DFT results

## amorphous InGaZnO4 generated with a cooling rate of 270 K/ps, O atom (bonded to 1 In and 2 Ga; to 1 In, 2 Ga and 1 Zn without the defect; 1.89 Å from the defect) at interstitial H (charge +1; as a hydroxyl; nearest metals In at 2.6 Å, In at 2.7 Å, In at 2.8 Å, Ga at 2.8 Å and Zn at 2.9 Å)
r2SCAN results
remark: such values missed their lab check; a learned potential made the glass; includes a lasting rearrangement of the glass
quadrupole coupling C_Q of ¹⁷O: 4.64 MHz
field-gradient asymmetry η: 0.26